According to r2SCAN+rVV10, InLiPb2Se4 (No. 12) has a V/N of 25.3 Å³ per atom.

At the r2SCAN+rVV10 level, Cd2O6TeZn (No. 2) shows a conduction-band effective mass of 0.26 m_0.

According to DFT-r2SCAN, SrRhH2 (P4/mmm) has an E_form of -0.55 eV per atom.

At the DFT-r2SCAN level, Li2NaPS4 (No. 33) shows a calculated direct gap Eg^dir of 3.41 eV.

According to DFT-HSE06, GeI2La2 (No. 164) has a calculated direct gap Eg^dir of 0.77 eV.

At the DFT-PBEsol level, Al4Li2MoOs (No. 123) shows an E_form of -0.19 eV per atom.

According to DFT-PBEsol, MgPd2Sn (Fm-3m) (wavelength: 633, thickness: 10) has a b* component in CIE L*a*b* color space of -18, a C* of 37, an integrated solar absorptance A_sol of an optically flat surface of 32 %, a light transmittance τv for a 10-nm-thick layer of 67 % and a width of the photon-energy range with indefinite permittivity of 0.00 eV.

According to DFT-r2SCAN, LaLiSb2 (No. 129) has a magnetization M of 0.00 μB per atom.

According to r2SCAN+D4, I2La2O8 (No. 29) has a static dielectric constant κ of 15.1.

According to rev-vdW-DF2, HgO (I4/mmm) has a magnetization M of 0.00 μB per atom.

At the r2SCAN+rVV10 level, As4Ba3Cd2 (No. 12) shows a width of the photon-energy range with indefinite permittivity of 0.02 eV, a C* of 3, a CIELAB L* of 69, a CIE a* of -3, a b* component in CIE L*a*b* color space of 0.00 and an integrated solar absorptance A_sol of an optically flat surface of 66 %.

At the strained cells' stresses (r2SCAN+rVV10) level, Li2Ca2Se3 (R-3m) (temperature: 300, bands: hse06, carriers: holes, doping: 19) shows a longitudinal modulus CL as entered in AMSET of 92 GPa.